Formula	Method	Interfacial work of separation [J m-2]	Closest atomic contact across the interface [Å]	Dipole potential step across the interface [eV]
Pb2O3(100) on GaAs(110)	r2SCAN+rVV10	1.08	1.75	0.171